Simulation summary

Task: estimate the r2SCAN ΔSCF on r2SCAN+rVV10 geometries result for an O atom (bonded to O, and to As of the surface) of intact adsorbed O2 on clean (110)-oriented GaAs surface (coverage 0.74 × 10¹⁴ cm⁻²) (remark: not checked against measurements; a bond of the surface opens).
Answer: initial-state contribution to the O 1s core-level shift relative to O bonded to 2 H in gas-phase H2O 2.02 eV

Q: What does r2SCAN ΔSCF on r2SCAN+rVV10 geometries give for an O atom (bonded to C and Ru; O-C 1.27 Å, O-Ru 2.05 Å) of intact adsorbed Ru(acac)3 on bare (0001)-oriented ruthenium surface (coverage 0.63 × 10¹⁴ cm⁻²) (remark: not checked against measurements; partly dissociated, with a bond stretched by over 18%)?
A: The initial-state O 1s binding energy shift (vs. O bound to 2 H in gaseous H2O, work function of the adsorbate-free surface added) is 1.50 eV.

Task: estimate the r2SCAN ΔSCF on r2SCAN+rVV10 geometries result for a surface O atom (bonded to 2 La, and to Zr of the adsorbate; 0.1 Å below the adsorbate-free surface's top heavy atom) beside the adsorbed product of the step O-H* + O-Zr(C5H5)(NMe2)2* → (O)2Zr(C5H5)(NMe2)* + HNMe2 (earlier: ZrCp(NMe2)3 binds at O-H and loses NMe2 as HNMe2) on (0001)-oriented hexagonal La2O3 with a hydroxylated surface carrying 10.0 OH sites per nm² (coverage 0.83 × 10¹⁴ cm⁻²) (remark: its lab check passed, but had no case like this; one of several forms of this termination; the surface is metastable, as it has a lower form; the substrate's O line converged slowly; the product may have lower forms).
Answer: initial-state contribution to the O 1s core-level shift relative to the substrate peak 0.16 eV

Task: estimate the r2SCAN ΔSCF on r2SCAN+rVV10 geometries result for an O atom (bonded to C; accepting an H bond from O; one of 5 alike) of intact adsorbed dicobalt hexacarbonyl tert-butylacetylene on hydroxylated (-111) surface of monoclinic ZrO2 with 4.5 bridging OH groups per nm² (coverage 0.75 × 10¹⁴ cm⁻²) (remark: its lab check passed, but had no case like this; at best metastable, as a reacted form is lower).
Answer: initial-state contribution to the O 1s core-level shift relative to the substrate peak 3.32 eV